Formula, Case, Method, Remark, Ta–O distance (attacked atom to leaving atom) [Å], Distance of the molecule's fluorine atom from the attacked tantalum atom [Å], Distance of the transferred hydrogen atom from the molecule's fluorine atom [Å], Leaving O–transferred H separation [Å]
amorphous-phase Ta2O5, "reaction Ta-O + HF → Ta-F + H-O of one molecule with one Ta-O bond, in the pre-reaction complex at one representative 2.07 Å Ta–O bond, attacked Ta coordinated by 6 O, leaving O by 3 Ta at 106° and 106° to that bond", r2SCAN+rVV10, a learned potential made the glass, 2.07, 3.38, 0.98, 2.62